Calculations on Ir2CuZn (P4mm, no. 99) with PET-MAD-S 1.6 (machine-learned potential) yield a compression modulus of 191 GPa.

With EAM (force field), we obtain for Ta3Ni (Pm-3n, no. 223) a compression modulus of 139 GPa.

Calculations on AuBO2 (I-42d, no. 122) with DFT-PBEsol yield a compression modulus of 223 GPa.

With DFT-PBEsol, we obtain for ScNbSe4 (P2/c) a compression modulus of 56 GPa.

Calculations on CdSb2 (P43212, no. 96) with DFT-PBEsol yield a compression modulus of 38 GPa.

Calculations on Mg3ZnGe2O8 (R-3m) with PET-OMAD-S (machine-learned potential) yield a compression modulus of 171 GPa.

Calculations on BaMgGa (P4/nmm, no. 129) with MACE-MPA-0 (machine-learned potential) yield a compression modulus of 24 GPa.

Calculations on KGeP (P3m1) with DFT (LDA) yield a compression modulus of 42 GPa.